First-principles data

amorphous SiO₂ surface with 1.4 free OH/nm², etch step (*O)3SiF + HF(g) + HF(g) → (*O)2SiF2 + *OH + HF(g) (HF breaking the Si-O back bond, with a second HF as the proton's relay), at the Si atom initially bonded to one F (1.58 Å) and three O (1.62, 1.64, 1.66 Å), 1.66 Å bond cleaved, 1.45 nm² surface cell; RPBE//r2SCAN+rVV10 (remark: r2SCAN+rVV10 missed its lab check on barriers; one patch of a glass that a learned potential made; one site of one small amorphous model; the surface is metastable, as it has a lower form); transition-state energy (relative to the separated reactants) 0.64 eV; reverse barrier (from the adsorbed products) 2.01 eV
bare W(110) surface, reaction Mo(cht)(CO)3 → C10H7MoO3* + H* (by C-H scission; Mo(cht)(CO)3 = tricarbonyl(cycloheptatriene)molybdenum) at a full inhibitor layer of acetylacetone (enol) (bound by Hacac → C5H7O2* + ½ H2; 2.7 per nm²), less one molecule per cell,, lateral cell area: 1.48 nm²; optB88-vdW//r2SCAN+rVV10 (remark: not checked against measurements); transition-state energy (relative to the separated reactants) -2.79 eV; activation barrier (from the adsorbed state) 0.54 eV; shift of the transition-state energy by the inhibitor (inhibited less uninhibited surface, each at its best site) 1.92 eV; reaction energy (from the separated reactants to the adsorbed products) -3.32 eV